DFT results

InGaN2(100) [Pmc21] [wurtzite (11-20)]/MgGeP2(100) [I-42d] heterojunction by r2SCAN+rVV10 with HSE06 band edges => valence band discontinuity ΔEv (positive if higher in InGaN2) -0.75 eV, conduction band discontinuity ΔEc (positive if higher in InGaN2) -1.24 eV
BaBr2(001) [Pnma]/SrHBr(001) [P4/nmm] heterojunction by r2SCAN+rVV10 with HSE06 band edges => valence band discontinuity ΔEv (positive if higher in BaBr2) 0.05 eV, conduction band discontinuity ΔEc (positive if higher in BaBr2) 0.47 eV
AgInSe2(110) [I-42d]/CdS(110) [F-43m] heterojunction by r2SCAN+rVV10 (remark: not checked against measurements) => valence band discontinuity ΔEv (positive if higher in AgInSe2) 0.95 eV, conduction band discontinuity ΔEc (positive if higher in AgInSe2) -0.22 eV
CaGa4O7(100) [C2/c]/CdP2(010) [Pna21] heterojunction by r2SCAN+rVV10 with HSE06 band edges => valence band discontinuity ΔEv (positive if higher in CaGa4O7) -2.65 eV, conduction band discontinuity ΔEc (positive if higher in CaGa4O7) -0.29 eV
PdS(100) [P42/m]/InGaSb2(100) [P-4m2] [zincblende (110)] heterojunction by r2SCAN+rVV10 with HSE06 band edges => valence band discontinuity ΔEv (positive if higher in PdS) -1.04 eV, conduction band discontinuity ΔEc (positive if higher in PdS) -0.27 eV
Pbca HfO2(011) on I-42d CuAlS2(101) by r2SCAN+rVV10 with HSE06 band edges => valence band discontinuity ΔEv (positive if higher in HfO2) -3.44 eV, conduction band discontinuity ΔEc (positive if higher in HfO2) -0.56 eV
Cu2CdGeSe4(001) [I-42m]/Li3TaO4(001) [C2/c] heterojunction by r2SCAN+rVV10 with HSE06 band edges => valence band discontinuity ΔEv (positive if higher in Cu2CdGeSe4) 2.50 eV, conduction band discontinuity ΔEc (positive if higher in Cu2CdGeSe4) -2.83 eV
RbO(001) [Immm]/SrZnO2(001) [Pnma] heterojunction by r2SCAN+rVV10 with HSE06 band edges => valence band discontinuity ΔEv (positive if higher in RbO) 2.56 eV, conduction band discontinuity ΔEc (positive if higher in RbO) 2.20 eV
Bi2Se3(0001) [R-3m]/InP(111)B [F-43m] heterojunction by r2SCAN+rVV10 with HSE06 band edges => valence band discontinuity ΔEv (positive if higher in Bi2Se3) 0.45 eV
MgSiN2(010) [Pna21]/CuInSe2(101) [I-42d] heterojunction by r2SCAN+rVV10 with HSE06 band edges => valence band discontinuity ΔEv (positive if higher in MgSiN2) -1.41 eV, conduction band discontinuity ΔEc (positive if higher in MgSiN2) 3.44 eV
I4/mcm Ba3SiO5(112) on Fd-3m MgSc2S4(110) by r2SCAN+rVV10 with HSE06 band edges => valence band discontinuity ΔEv (positive if higher in Ba3SiO5) 0.02 eV, conduction band discontinuity ΔEc (positive if higher in Ba3SiO5) 2.36 eV
4H SiC(11-20)/Si2N2O(110) [Cmc21] heterojunction by r2SCAN+rVV10 with HSE06 band edges => valence band discontinuity ΔEv (positive if higher in SiC) 1.87 eV, conduction band discontinuity ΔEc (positive if higher in SiC) -1.64 eV
MgMoN2(0001) [P63/mmc]/Ba2TiSi2O8(100) [P4bm] heterojunction by r2SCAN+rVV10 with HSE06 band edges => valence band discontinuity ΔEv (positive if higher in MgMoN2) 4.31 eV, conduction band discontinuity ΔEc (positive if higher in MgMoN2) -0.27 eV
Ba2NF(10-14) [R-3m]/Ag2SO4(011) [Fddd] heterojunction by r2SCAN+rVV10 with HSE06 band edges => valence band discontinuity ΔEv (positive if higher in Ba2NF) 0.97 eV, conduction band discontinuity ΔEc (positive if higher in Ba2NF) -0.35 eV
AgLaOS(001) [P4/nmm]/Ba5Ta4O15(0001) [P-3m1] heterojunction by r2SCAN+rVV10 with HSE06 band edges => valence band discontinuity ΔEv (positive if higher in AgLaOS) 2.00 eV, conduction band discontinuity ΔEc (positive if higher in AgLaOS) 0.05 eV
Pnnm OsAs2(010) on F-43m CdS(110) by r2SCAN+rVV10 with HSE06 band edges => valence band discontinuity ΔEv (positive if higher in OsAs2) 0.73 eV, conduction band discontinuity ΔEc (positive if higher in OsAs2) -0.12 eV